Simulation summary

optB88-vdW//rev-vdW-DF2 predicts that the reaction Ni(CH2CHCH2)(Cp)* → Ni(CH2CHCH)(Cp)* + H* on Ni/Si-terminated NiSi(111) precovered with 2.6 N(CH3)2 per nm² (slab cell with a surface area of 1.16 nm²) (remark: the same calculation in rev-vdW-DF2 missed its lab check on clean surfaces' barriers; the layer rearranges into a higher form than its reference, and a lower one may exist; the barrier may be too low, as DFT didn't follow the whole path) has an activation energy from the adsorbed reactant of 1.27 eV.

rev-vdW-DF2 predicts that the reaction MoH2Cp2* → MoHCp2* + H* on Mo(110) precovered with 11.4 O per nm² (1.75 nm² cell) (remark: this method missed its lab check on clean surfaces' barriers; an adsorbate's ring lies on the surface, and has nearly left its metal; the layer has a lower arrangement that the search missed; the barrier may be far too high, as the path may not begin at the reactant's lowest pose; the layer rearranges into a higher form than its reference, and a lower one may exist; only an estimate, as no saddle converged) has an activation energy from the adsorbed reactant of 0.76 eV.

r2SCAN+rVV10//rev-vdW-DF2 gives the surface reaction Ir(cyclo[CH₂CH₂CHCHCH₂CHCHCH])_ads → Ir_ads + cyclo[CH₂CH₂CHCHCH₂CHCHCH]_ads on Ir(100) (remark: the same calculation in rev-vdW-DF2 missed its lab check; DFT didn't follow the whole path) an activation energy from the adsorbed reactant of 1.09 eV.

RPBE//rev-vdW-DF2 gives the reaction Cu(CH3C(O)CHC(CH2)O)(P(CH3)3)* → Cu(P(CH3)3)* + CH3C(O)CHC(CH2)O* on Al/Cu-terminated θ-CuAl2(101) (remark: the saddle has no imaginary mode on a rigid slab; DFT didn't follow the whole path; an earlier saddle may be higher) an activation energy from the adsorbed reactant of 0.02 eV.